formula & space group & case & method & result \\
\hline
Ba4SnTe5 & I4/mmm & 119Sn Mössbauer spectrum & r²SCAN+rVV10 & δ(Sn) relative to CaSnO$_{3}$ or SnO$_{2}$ 3.73 mm/s; Sn Mössbauer ΔE$_{Q}$ 0.29 mm/s; EFG V$_{zz}$ (Sn) -3.54 ×10²¹ V/m²; (V$_{xx}$ − V$_{yy}$)/V$_{zz}$ at the Sn site 0.00 \\
AlAsS$_{4}$ & I$\bar{4}$, No. 82 & - & r²SCAN+rVV10 & average Bader charge of Al 2.33 e; average Bader charge of As 1.19 e; average Bader charge of S -0.88 e \\
La$_{4}$AuAl$_{3}$ & P4/mmm, No. 123 & - & r²SCAN & number of electrons in occupied 5d states per La atom 2.3; La 5d-band center vs. E$_{F}$ (occupied states) -1.91 eV; number of electrons in occupied 4f states per La atom 0.2; La 4f-band center vs. E$_{F}$ (occupied states) -1.21 eV; number of electrons in occupied 5d states per Au atom 9.6; Au 5d-band center vs. E$_{F}$ (occupied states) -4.74 eV \\
Mg$_{2}$Pd & I4/mcm, No. 140 & - & r²SCAN & bulk modulus K 67 GPa \\
Ba$_{2}$InO$_{4}$ & I4/mmm, No. 139 & - & r²SCAN & calculated VBM–CBM gap 0.00 eV \\
inverse spinel NiGa$_{2}$O$_{4}$ & Imma, No. 74 & - & r²SCAN+U & number of electrons in occupied 3d states per Ni atom 8.1; mean energy of the filled nickel 3d states measured from the valence band edge -3.12 eV; number of electrons in occupied 4s states per Ga atom 0.5; mean energy of the filled gallium 4s states measured from the valence band edge -6.13 eV; number of electrons in occupied 4p states per Ga atom 0.7; mean energy of the filled gallium 4p states measured from the valence band edge -4.13 eV \\
Cr$_{2}$Se$_{3}$ & C2/m, No. 12 & - & r²SCAN & bulk modulus K 72 GPa \\
Pt$_{6}$SnSb & P4/mmm, No. 123 & tin-119 Mössbauer spectra & r²SCAN & δ(Sn) relative to CaSnO$_{3}$ or SnO$_{2}$ 1.34 mm/s; Sn Mössbauer ΔE$_{Q}$ 0.07 mm/s; EFG V$_{zz}$ (Sn) -0.84 ×10²¹ V/m²; (V$_{xx}$ − V$_{yy}$)/V$_{zz}$ at the Sn site 0.00 \\
Ag$_{3}$AuIn$_{2}$ & Cmmm, No. 65 & - & r²SCAN & formation energy from the elements -0.07 eV atom⁻¹ \\
La$_{7}$Y$_{5}$Nb$_{4}$O$_{28}$ & Pm, No. 6 & - & HSE06 & calculated E$_{gap}$ with SO coupling 4.46 eV \\
K$_{2}$Co$_{3}$S$_{4}$ & Fddd, No. 70 & - & r²SCAN & EFG V$_{zz}$ (K) -1.00 ×10²¹ V/m²; (V$_{xx}$ − V$_{yy}$)/V$_{zz}$ at the K site 0.18; magnitude of e²qQ/h at the K site 1.45 MHz; highest zero-field quadrupole resonance frequency of the K nuclei 0.731 MHz; EFG V$_{zz}$ (S) -4.26 ×10²¹ V/m²; (V$_{xx}$ − V$_{yy}$)/V$_{zz}$ at the S site 0.13 \\
CaHgSn & P6$_{3}$mc, No. 186 & - & r²SCAN & ε$_{2}$^inter(0.5 eV) 3.3; ε$_{2}$^inter(0.75 eV) 10; ε$_{2}$^inter(1 eV) 19; ε$_{2}$^inter(1.25 eV) 21; ε$_{2}$^inter(1.5 eV) 22; ε$_{2}$^inter(2 eV) 41 \\
RbHgGaF$_{6}$ & P312, No. 149 & - & r²SCAN & mean Bader atomic volume of rubidium 27.6 Å^3; mean Bader atomic volume of mercury 19.6 Å^3; mean Bader atomic volume of gallium 6.5 Å^3; mean Bader atomic volume of fluorine 16.2 Å^3 \\
Y$_{4}$SiPSe$_{2}$ & P2/m, No. 10 & - & r²SCAN & C44 65.5 GPa; C55 65.1 GPa; C66 54.6 GPa; C15 -17.5 GPa; C25 17.5 GPa; C35 0.2 GPa \\
NaAg2Br2Cl & Cmc21 & - & r²SCAN+rVV10 & volume per atom 29.5 Å^3/atom \\
La2Ni2Rh & Immm & - & r²SCAN & bulk resistivity times mean free path along the axis where the product is largest 19.9 ×10⁻¹⁶ Ω m² \\